{"formula": "bimolecular oxidative-addition reaction between Co(CH2CHCH2)(CO)2(g) and HCl(g) producing CoH(CH2CHCH2)Cl(CO)2(g)", "xc": "ωB97M-V//ωB97X-D3(BJ)", "remark": "this method missed its lab check on activation energies", "H(TS) − H(separated reactants) at 298 K on the singlet (S = 0) surface [kJ/mol]": 33.0}
{"formula": "ThSi2-type BaGe2", "case": "DFT-r2SCAN optimised crystal structure", "xc": "HSE06", "ballistic conductance per unit area across the (001) plane [×10¹⁵ S/m²]": 0.168, "ballistic conductance per unit area across the (100) plane [×10¹⁵ S/m²]": 0.235, "ballistic conductance per unit area across the (110) plane [×10¹⁵ S/m²]": 0.247, "ballistic conductance per unit area across the (101) plane [×10¹⁵ S/m²]": 0.233, "ballistic conductance per unit area across the (111) plane [×10¹⁵ S/m²]": 0.247}
{"formula": "amorphous MoO3 slab with a surface OH density of 4.1 per nm², modeling the native oxide on molybdenum", "case": "reaction C6H6N* + H* → aniline at a full inhibitor layer of aniline (bound by aniline + OH* → C6H6N* + H2O; 2.7 per nm²), simulation cell cross-section 1.46 nm²", "xc": "r²SCAN+rVV10", "remark": "this method missed its lab check on layers' densities and losses; from a constrained structure, not a true saddle; one patch of a glass that a learned potential made", "Ea [eV]": 0.69}
{"formula": "a free-standing (0001) film of 4 cation layers cut from layered hexagonal (P63/mmc) ZnO", "case": "indexed on a 3.4 × 3.4 × 4.4 Å cell, bare", "xc": "r²SCAN+rVV10", "remark": "not checked against measurements", "mean effective coordination number CN_eff for cation plane 1 from the top surface and its counterpart from the bottom surface": 3.7, "mean effective coordination number CN_eff for cation plane 2 from the top surface and its counterpart from the bottom surface": 4.4}
{"formula": "vapor-phase abstraction reaction of SnCl4 with hydrogen atoms producing SnCl3 and HCl", "xc": "PW6B95-D3(BJ)//ωB97X-D3(BJ)", "remark": "the same calculation in ωB97M-V missed its lab check on activation energies", "ΔH‡ (298 K, doublet path, vs. separated reactants) [kJ/mol]": 15.4}
{"formula": "bilayer of α-In2Se3-type In2S3 (fourfold side down) in AbBcA AcCbA stacking", "case": "stacking written from the bottom layer up, anion sites capitalized", "xc": "optB86b-vdW", "remark": "not checked against measurements; rough, as the gap is nearly or fully closed; a layer's own planes slip at some shifts, so it may keep its form only by symmetry; sensitive to the choice of valence shells", "energy relative to AbBcA BaAcB stacking [meV per unit cell]": 96.41, "vertical separation between the closest atomic planes of neighboring layers [Å]": 3.682}
{"formula": "non-crystalline Al2O3 with 7.2 surface OH groups per square nanometer", "case": "bis(tert-butylimido)bis(dimethylamido)molybdenum adsorbed on a full inhibitor layer of (dimethylamino)trimethylsilane (bound by SiMe3(NMe2) + H* → SiC3H9* + C2H7N; 2.7 per nm²), 10 Pa gas pressure, 1.11 nm² cell", "xc": "transition-state theory on ωB97M-V//r²SCAN+rVV10", "remark": "not checked against measurements; crowded by its periodic images; one patch of a glass that a learned potential made; the slab has a lower form; with estimated vibrations", "common logarithm of the fraction of sites occupied by the intact molecule at equilibrium at 250 °C, disregarding reactions": -6.6}
{"formula": "Os", "sg": "P63/mmc, no. 194", "case": "free-standing (0001) nanofilm (thickness 4.1 nm), 19-atomic-layer-thick film", "xc": "PBEsol on rescaled r²SCAN geometries", "remark": "this method missed its lab check on elements' work functions", "work function [eV]": 5.43}
{"formula": "amorphous In-Ga-Zn oxide (In:Ga:Zn = 3:1:2)", "case": "Ga atom (bonded to 5 O at 1.87 to 2.00 Å), defect-free, quenched sample 6", "xc": "LAK on r²SCAN geometries", "remark": "such values missed their lab check; a learned potential made the glass", "⁷¹Ga quadrupole coupling C_Q (eQV_zz/h) [MHz]": 10.4}
{"formula": "(100) facet of LiF", "case": "reaction Li(Me2amd)* → Li vacancy + Li(Me2amd)(g) (Me2amd = N,N'-dimethylacetamidinate) at a top Li atom (originally bonded to 5 F), 1.18 nm^2 surface supercell", "xc": "RPBE//r²SCAN+rVV10", "remark": "not checked against measurements", "E_des of the etch product [eV]": 1.21}
{"formula": "reaction Ti(CH3)Cl3(g) + 21/2 SiH2Cl2(g) → TiSi2(s) + SiCl3CH3(g) + 6 SiHCl3(g) + 3/2 SiCl2(g) + 15/2 H2(g)", "xc": "optB88-vdW//rev-vdW-DF2", "remark": "this method missed its lab check, putting depositions too far uphill", "electronic energy of reaction [eV]": 0.95, "reaction free energy at 200 °C with each gas at 1 bar [eV]": -1.22, "reaction free energy at 300 °C with each gas at 1 bar [eV]": -1.60, "reaction free energy at 400 °C with each gas at 1 bar [eV]": -2.00}
{"formula": "amorphous indium gallium zinc oxide with an atomic ratio of In:Ga:Zn = 2:1:1", "case": "In atom (bonded to 6 O; 3.90 Å from the defect) at an O vacancy holding one H (charge -1; as H on metal; the missing O was bonded to 3 In and 1 Ga; nearest metals In at 1.8 Å, In at 2.4 Å, Ga at 2.6 Å, In at 3.5 Å and In at 3.6 Å)", "xc": "r2SCAN", "remark": "such values missed their lab check, which had only other elements; a learned potential made the glass; it may ionize in a larger cell; metals trap two of the electrons, and in HSE06 such forms are almost never as stable as charge +1; includes a lasting rearrangement of the glass", "¹¹⁵In NMR quadrupolar coupling parameter C_Q [MHz]": 230, "electric-field-gradient (EFG) asymmetry η": 0.79}
{"formula": "Cu2O(100) with 5.6 bridging OH/nm² (model of native copper oxide)", "case": "reaction O-H* + Ru(tmm)(CO)3 → O-Ru(CO)3(tmm·H)* (Ru(tmm)(CO)3 = tricarbonyl(trimethylenemethane)ruthenium) at a full inhibitor layer of ethanol (bound by EtOH + OH* → C2H5O* + H2O; 5.6 per nm²), less one molecule per cell,, 10 Pa gas pressure, 1.43 nm² cell", "xc": "transition-state theory on optB88-vdW//r²SCAN+rVV10", "remark": "not checked against measurements; the product can fall back, so it assumes a further step that takes 1 s; with estimated vibrations", "log₁₀ of the net reaction rate per surface site (s⁻¹) at 150 °C, side reactions ignored": -22.7, "log₁₀ of the net reaction rate per surface site (s⁻¹) at 250 °C, side reactions ignored": -21.0, "log₁₀ of the net reaction rate per surface site (s⁻¹) at 350 °C, side reactions ignored": -19.9}
{"formula": "monoclinic HfO2", "sg": "P21/c", "case": "Re on Hf's site", "xc": "HSE06", "closest rhenium–oxygen distance, charge state 0 [Å]": 1.95, "Re off-site displacement, q = 0 [Å]": 0.23, "closest rhenium–oxygen distance, charge state -1 [Å]": 2.00, "Re off-site displacement, q = -1 [Å]": 0.22, "closest rhenium–oxygen distance, charge state -3 [Å]": 2.07, "Re off-site displacement, q = -3 [Å]": 0.68}
{"formula": "a (110) superlattice of perovskite SrTiO3 and BaZrO3", "case": "2 and 2 cation planes in turn, stress-free, space group P2, pseudocubic axes a ≤ b, single domain at 0 K and fixed strain", "xc": "PBEsol", "remark": "the same calculation in r2SCAN+rVV10 missed its lab check; the cell is polar, so this may be a frozen ferroelectric's response; omits the quantum motion that keeps real SrTiO3 non-polar", "smallest principal component of the static permittivity tensor": 35.6, "intermediate principal static dielectric constant": 66.8, "static dielectric constant κ along the highest-permittivity principal axis": 116}
{"formula": "PtSi", "sg": "Pnma, no. 62", "case": "free-standing (010) nanofilm (thickness 0.72 nm), 4-monolayer film, J ∥ [001], 300 K", "xc": "RPBE on rescaled r²SCAN geometries", "remark": "not checked against measurements", "ballistic conductance per unit width [G₀/nm]": 3.56, "area-normalized ballistic conductance [×10¹⁵ S/m²]": 0.377, "ballistic conductance per area normalized to the bulk value": 0.983, "ratio of electrical conductivity to that of the bulk for a common constant relaxation time": 0.538}